Simulation summary

compound & symmetry & theory & result \\
\hline
In6SbO12 & R-3 & HSE06 & computed E_g (one spin channel) 3.15 eV \\
InCeK2Cl8 & P2/m & r²SCAN+U & electron density-of-states effective mass 9.9 m_e; conduction band effective density of states N_c at 300 K 7.8e+20 cm⁻³; gap to the next-higher conduction band in the same spin channel 0.00 eV; ΔE from CBM to opposite-spin CBM 0.13 eV; m_h* (DOS) 21 m_e; hole effective density of states (Nv) at 300 K 2.4e+21 cm⁻³ \\
Mo4WCu5Sr10O30 & C2/m & r2SCAN & energy above the ground-state hull 39 meV/atom; E_coh 5.48 eV atom⁻¹; mass density 6.03 g/cm3; formation energy with SOC -2.417 eV atom⁻¹ \\
PaMg2K3S6 & C2/m & HSE06 & computed min. direct gap 3.46 eV; computed E_g (with SOC) 3.29 eV; computed smallest direct gap including spin–orbit coupling (SOC) 3.29 eV \\
BaCu5Au7 & Imm2 & r2SCAN & Ba 5p orbital occupancy per atom 6.0; centroid of the occupied Ba 5p PDOS (E_F = 0) -13.12 eV; Cu 3d orbital occupancy per atom 9.8; centroid of the occupied Cu 3d PDOS (E_F = 0) -2.55 eV; Au 5d orbital occupancy per atom 9.8; centroid of the occupied Au 5d PDOS (E_F = 0) -4.47 eV \\
Rh5LaCaAs2 & P4/mmm & r2SCAN & ⟨V_Bader⟩(Ca) 13.2 Å^3; ⟨V_Bader⟩(La) 18.0 Å^3; ⟨V_Bader⟩(Rh) 18.8 Å^3; ⟨V_Bader⟩(As) 17.7 Å^3 \\
ScAgRbCl5 & C2/c & r²SCAN+rVV10 & E(VB) − E(VB−1) 0.11 eV \\
Ca2VO3 & Immm & r²SCAN+U & ⟨V_Bader⟩(Ca) 11.0 Å^3; ⟨V_Bader⟩(V) 10.9 Å^3; ⟨V_Bader⟩(O) 13.8 Å^3 \\